- gamma-TeO2 in P212121, +1.5% shear strain between [010] and [001]: N12 E(ε) − E(0) 0.460 meV per atom, shearing stress 0.634 GPa
- ZnSiPSb in Cc, -1.5% biaxial strain in the (001) plane: r2SCAN E(ε) − E(0) 3.789 meV per atom, mean in-plane stress σ$_{∥}$ (positive = tensile) -1.817 GPa
- 2H-SnS$_{2}$, +0.8% uniaxial strain along [11-20]: rev-vdW-DF2 E(ε) − E(0) 0.457 meV per atom, σ$_{uniaxial}$ (tensile > 0) 0.844 GPa
- ordered Hg$_{0.4}$Cd$_{0.6}$S$_{0.8}$Se$_{0.2}$ in R3m, no. 160, +3% biaxial strain in the (0001) plane: vdW-DF2 E(ε) − E(0) 10.79 meV per atom, mean in-plane stress σ$_{∥}$ (positive = tensile) 1.982 GPa
- Ti4RuPd in P4/mmm, -1% biaxial strain in the (001) plane: HSE06 E(ε) − E(0) 2.519 meV per atom, mean in-plane stress σ$_{∥}$ (positive = tensile) -2.830 GPa
- NbPt$_{2}$ in Immm, no. 71, +1.6% biaxial strain in the (001) plane: PET-MAD-S 1.6 (machine-learned potential) E(ε) − E(0) 9.078 meV per atom, mean in-plane stress σ$_{∥}$ (positive = tensile) 5.550 GPa
- beta-TeO$_{3}$, +0.8% uniaxial strain along [0001]: r2SCAN E(ε) − E(0) 0.510 meV per atom, σ$_{uniaxial}$ (tensile > 0) 1.792 GPa
- ordered In$_{0.25}$Ga$_{0.75}$P$_{0.25}$Sb$_{0.75}$ in P3m1, no. 156, +1% uniaxial strain along [0001]: PBEsol E(ε) − E(0) 0.869 meV per atom, σ$_{uniaxial}$ (tensile > 0) 1.046 GPa
- beta-NaFeO2-type ZnGeN$_{2}$, +2.25% biaxial strain in the (001) plane: r2SCAN E(ε) − E(0) 14.05 meV per atom, mean in-plane stress σ$_{∥}$ (positive = tensile) 8.480 GPa
- L12 PtNi3 in Pm-3m, +2% biaxial strain in the (110) plane: PET-OMat-S (machine-learned potential) E(ε) − E(0) 11.21 meV per atom, mean in-plane stress σ$_{∥}$ (positive = tensile) 7.288 GPa
- Ru, -2% uniaxial strain along [1-100]: r2SCAN (remark: doubtful) E(ε) − E(0) 8.941 meV per atom
- ordered Cd$_{0.8}$Zn$_{0.2}$S$_{0.2}$Te$_{0.8}$ in R3m, no. 160, -1.5% biaxial strain in the (11-20) plane: r2SCAN E(ε) − E(0) 3.344 meV per atom, mean in-plane stress σ$_{∥}$ (positive = tensile) -1.122 GPa
- delafossite AgInO$_{2}$, -1.2% uniaxial strain along [1-100]: rMS-RPBEl E(ε) − E(0) 0.785 meV per atom, σ$_{uniaxial}$ (tensile > 0) -1.658 GPa
- ordered Sc$_{0.5}$Ga$_{0.5}$N in P2/m, no. 10, +2.4% biaxial strain in the (100) plane: PET-OMAD-S (machine-learned potential) E(ε) − E(0) 14.80 meV per atom, mean in-plane stress σ$_{∥}$ (positive = tensile) 9.012 GPa
- Zn6S2TeSe3 in P1, -1.5% uniaxial strain along [001]: PBEsol E(ε) − E(0) 1.266 meV per atom, σ$_{uniaxial}$ (tensile > 0) -1.214 GPa
- c-BAs, +1.8% shear strain between [110] and [001]: PET-OMat-S+D3(BJ) (machine-learned potential) E(ε) − E(0) 1.902 meV per atom, shearing stress 2.545 GPa
- wurtzite AlN in P63mc, +0.5% uniaxial strain along [0001]: SCAN+rVV10 E(ε) − E(0) 0.229 meV per atom, σ$_{uniaxial}$ (tensile > 0) 1.768 GPa
- CaScCu$_{2}$Pb$_{2}$ in P$\bar{3}$m1, no. 164, +1.5% biaxial strain in the (0001) plane, other dimensions held: r2SCAN (remark: doubtful) E(ε) − E(0) 5.701 meV per atom
- Cu, +1% biaxial strain in the (110) plane: EAM (force field) E(ε) − E(0) 1.711 meV per atom, mean in-plane stress σ$_{∥}$ (positive = tensile) 2.304 GPa
- Na$_{2}$PtSe$_{2}$ in Cmc2$_{1}$, no. 36, +2.4% uniaxial strain along [010]: LDA E(ε) − E(0) 1.589 meV per atom, σ$_{uniaxial}$ (tensile > 0) 0.973 GPa
- zincblende AlP in F$\bar{4}$3m, no. 216, +1.2% uniaxial strain along [111]: r²SCAN+D3(BJ)-ATM E(ε) − E(0) 1.480 meV per atom, σ$_{uniaxial}$ (tensile > 0) 1.941 GPa
- NiAs-type PtSn in P6$_{3}$/mmc, no. 194, +1.5% biaxial strain in the (0001) plane: PET-OMat-S (machine-learned potential) E(ε) − E(0) 6.314 meV per atom, mean in-plane stress σ$_{∥}$ (positive = tensile) 3.072 GPa
- Mg4SSe2Te in P-4m2, +0.8% uniaxial strain along [110]: PBEsol E(ε) − E(0) 0.141 meV per atom, σ$_{uniaxial}$ (tensile > 0) 0.214 GPa
- ordered AlSb$_{0.5}$As$_{0.5}$ in P4/mmm, no. 123, +1.2% uniaxial strain along [110]: PET-OMat-S (machine-learned potential) E(ε) − E(0) 1.090 meV per atom, σ$_{uniaxial}$ (tensile > 0) 1.320 GPa
- ordered Si$_{0.5}$Ge$_{0.5}$ in P3m1, no. 156, +4.5% biaxial strain in the (0001) plane, other dimensions held: PBEsol E(ε) − E(0) 50.47 meV per atom, mean in-plane stress σ$_{∥}$ (positive = tensile) 7.474 GPa
- CuAl2-type Zr$_{2}$Ni, +2.25% uniaxial strain along [110], other dimensions held: PET-OMat-S (machine-learned potential) E(ε) − E(0) 3.791 meV per atom, σ$_{uniaxial}$ (tensile > 0) 2.913 GPa
- Pb$_{3}$SnSe$_{3}$Te in R3m, no. 160, -3% biaxial strain in the (0001) plane: r2SCAN (remark: doubtful: the cell's symmetry or starting geometry may have kept it from a lower structure) E(ε) − E(0) 13.23 meV per atom, mean in-plane stress σ$_{∥}$ (positive = tensile) -2.333 GPa
- In$_{2}$BNP$_{2}$ in Cm, no. 8, -0.75% uniaxial strain along [001]: r2SCAN E(ε) − E(0) 0.357 meV per atom, σ$_{uniaxial}$ (tensile > 0) -0.919 GPa
- Al3AsSb2 in I-4m2, -3.6% biaxial strain in the (001) plane: PET-OMAD-S+D3(BJ) (machine-learned potential) E(ε) − E(0) 18.15 meV per atom, mean in-plane stress σ$_{∥}$ (positive = tensile) -3.177 GPa
- YAlN$_{2}$ in P3m1, no. 156, +1.5% uniaxial strain along [1-100]: PBEsol E(ε) − E(0) 1.242 meV per atom, σ$_{uniaxial}$ (tensile > 0) 1.904 GPa
- ordered Ga$_{0.5}$Al$_{0.5}$BN$_{2}$ in R3m, no. 160, +0.5% biaxial strain in the (0001) plane: r2SCAN E(ε) − E(0) 0.610 meV per atom, mean in-plane stress σ$_{∥}$ (positive = tensile) 2.827 GPa
- full-Heusler MnCo$_{2}$Ge, -0.8% uniaxial strain along [111]: MACE-MPA-0 (machine-learned potential) E(ε) − E(0) 0.800 meV per atom, σ$_{uniaxial}$ (tensile > 0) -2.747 GPa